Compound	Symmetry	Theory	Result
K3Pr2DyS6	C2/m	r2SCAN+rVV10	distance between the nearest dysprosium and sulfur atoms 2.77 angstrom; distance between the nearest praseodymium and sulfur atoms 2.87 angstrom; distance between the nearest potassium and sulfur atoms 3.17 angstrom
Li3Hg2SbO6	C2/m	DFT-r2SCAN	distance between the nearest antimony and oxygen atoms 2.00 angstrom; distance between the nearest lithium and oxygen atoms 2.04 angstrom; distance between the nearest mercury and oxygen atoms 2.38 angstrom
HfBaGe2O7	#5	DFT-r2SCAN	distance between the nearest germanium and oxygen atoms 1.73 angstrom; distance between the nearest hafnium and oxygen atoms 2.04 angstrom; distance between the nearest barium and oxygen atoms 2.55 angstrom
Fe4NbB2	#65	DFT-r2SCAN	distance between nearest boron atoms 1.73 angstrom; distance between the nearest iron and boron atoms 2.14 angstrom; distance between the nearest niobium and boron atoms 2.52 angstrom
BiSc8Sb2	#12	DFT-r2SCAN	distance between the nearest scandium and antimony atoms 2.99 angstrom; distance between nearest scandium atoms 3.04 angstrom; distance between the nearest scandium and bismuth atoms 3.18 angstrom
CaSF	#139	DFT-r2SCAN	distance between nearest sulfur atoms 2.09 angstrom; distance between the nearest calcium and fluorine atoms 2.34 angstrom
K3BrF6	P21/c	DFT-r2SCAN	distance between the nearest bromine and fluorine atoms 1.91 angstrom; distance between the nearest potassium and fluorine atoms 2.52 angstrom
LuCuSn	P63mc	DFT-r2SCAN	distance between the nearest copper and tin atoms 2.67 angstrom; distance between the nearest lutetium and copper atoms 2.84 angstrom
Au5Ag4	#139	DFT-r2SCAN	distance between nearest silver atoms 2.89 angstrom; distance between nearest gold atoms 2.89 angstrom
K2AgAuF6	I4/mmm	DFT-r2SCAN	distance between the nearest gold and fluorine atoms 1.99 angstrom; distance between the nearest silver and fluorine atoms 2.14 angstrom; distance between the nearest potassium and fluorine atoms 3.05 angstrom
Zn2Pt4TiMg	#123	DFT-r2SCAN	distance between the nearest magnesium and platinum atoms 2.69 angstrom; distance between the nearest platinum and zinc atoms 2.69 angstrom; distance between the nearest titanium and platinum atoms 2.69 angstrom
Ga2V4C	#227	DFT-r2SCAN	distance between the nearest vanadium and carbon atoms 2.12 angstrom; distance between the nearest vanadium and gallium atoms 2.48 angstrom